Simulation summary

BaBiSe2F (space group P4/nmm), holes
functional: HSE06 + SOC
maximum power factor per unit relaxation time (PF/τ) at room temperature: 12 ×10¹⁰ W/(m K² s)
maximum power factor per unit relaxation time (PF/τ) at 600 K: 19 ×10¹⁰ W/(m K² s)
maximum power factor per unit relaxation time (PF/τ) at 900 K: 30 ×10¹⁰ W/(m K² s)

Ag2HfF6 (space group P-62m), electrons
functional: HSE06 + SOC
maximum power factor per unit relaxation time (PF/τ) at room temperature: 3.1 ×10¹⁰ W/(m K² s)
maximum power factor per unit relaxation time (PF/τ) at 600 K: 8.7 ×10¹⁰ W/(m K² s)
maximum power factor per unit relaxation time (PF/τ) at 900 K: 16 ×10¹⁰ W/(m K² s)

Mg6Bi2AsN (space group Fm-3m), holes
functional: r2SCAN + SOC
remark: The undoped crystal's own electrons and holes change the coefficient by 10 μV/K or more up to 10¹⁸ per cm³ at 600 K and up to 10¹⁹ at 900 K, and the second set's often at heavier doping and lower temperature too. Those values, of which some even have their sign reversed, hang on the gap, and on giving electrons and holes the same relaxation time. r2SCAN usually makes a gap too narrow. HSE06 gives these bands a gap of 0.39 eV
peak thermoelectric power factor per relaxation time at room temperature for a thermopower magnitude of 100 μV/K or more: 4.5 ×10¹⁰ W/(m K² s)
peak thermoelectric power factor per relaxation time at 600 K for a thermopower magnitude of 100 μV/K or more: 23 ×10¹⁰ W/(m K² s)

Hg2CdS3 (space group Cmc21), holes
functional: HSE06 + SOC
maximum power factor per unit relaxation time (PF/τ) at room temperature: 8.9 ×10¹⁰ W/(m K² s)
maximum power factor per unit relaxation time (PF/τ) at 600 K: 28 ×10¹⁰ W/(m K² s)
maximum power factor per unit relaxation time (PF/τ) at 900 K: 50 ×10¹⁰ W/(m K² s)

Na4B2O5 (space group C2/c), holes
functional: HSE06 + SOC
remark: The holes are so heavy that they may hop rather than move in bands, which the calculation assumes
maximum power factor per unit relaxation time (PF/τ) at room temperature: 12 ×10¹⁰ W/(m K² s)
maximum power factor per unit relaxation time (PF/τ) at 600 K: 12 ×10¹⁰ W/(m K² s)
maximum power factor per unit relaxation time (PF/τ) at 900 K: 11 ×10¹⁰ W/(m K² s)

BaTaSbO6 (space group P-31c), electrons
functional: r2SCAN + SOC
maximum power factor per unit relaxation time (PF/τ) at room temperature: 9.8 ×10¹⁰ W/(m K² s)
maximum power factor per unit relaxation time (PF/τ) at 600 K: 19 ×10¹⁰ W/(m K² s)
maximum power factor per unit relaxation time (PF/τ) at 900 K: 26 ×10¹⁰ W/(m K² s)

Zn4(P2S6)3 (space group C2/m), electrons
functional: HSE06 + SOC
maximum power factor per unit relaxation time (PF/τ) at room temperature: 6.8 ×10¹⁰ W/(m K² s)
maximum power factor per unit relaxation time (PF/τ) at 600 K: 7.0 ×10¹⁰ W/(m K² s)
maximum power factor per unit relaxation time (PF/τ) at 900 K: 5.9 ×10¹⁰ W/(m K² s)

Tm(OH)2Cl (space group P21/m), holes
functional: DFT-HSE06
maximum power factor per unit relaxation time (PF/τ) at room temperature: 7.7 ×10¹⁰ W/(m K² s)
maximum power factor per unit relaxation time (PF/τ) at 600 K: 21 ×10¹⁰ W/(m K² s)
maximum power factor per unit relaxation time (PF/τ) at 900 K: 35 ×10¹⁰ W/(m K² s)

BaLaMgTaO6 (space group F-43m), holes
functional: r2SCAN + SOC
maximum power factor per unit relaxation time (PF/τ) at room temperature: 39 ×10¹⁰ W/(m K² s)
maximum power factor per unit relaxation time (PF/τ) at 600 K: 68 ×10¹⁰ W/(m K² s)
maximum power factor per unit relaxation time (PF/τ) at 900 K: 81 ×10¹⁰ W/(m K² s)

wurtzite BeSe (space group P63mc), holes
functional: HSE06 + SOC
peak thermoelectric power factor per relaxation time at room temperature for a thermopower magnitude of 100 μV/K or more: 4.6 ×10¹⁰ W/(m K² s)

AgScCr2O8 (space group I-4m2), electrons
functional: HSE06 + SOC
maximum power factor per unit relaxation time (PF/τ) at room temperature: 4.5 ×10¹⁰ W/(m K² s)
maximum power factor per unit relaxation time (PF/τ) at 600 K: 12 ×10¹⁰ W/(m K² s)
maximum power factor per unit relaxation time (PF/τ) at 900 K: 21 ×10¹⁰ W/(m K² s)

ordered Ba0.5Ca0.5AgP (space group P-3m1), electrons
functional: HSE06 + SOC
maximum power factor per unit relaxation time (PF/τ) at room temperature: 14 ×10¹⁰ W/(m K² s)
maximum power factor per unit relaxation time (PF/τ) at 600 K: 39 ×10¹⁰ W/(m K² s)
maximum power factor per unit relaxation time (PF/τ) at 900 K: 63 ×10¹⁰ W/(m K² s)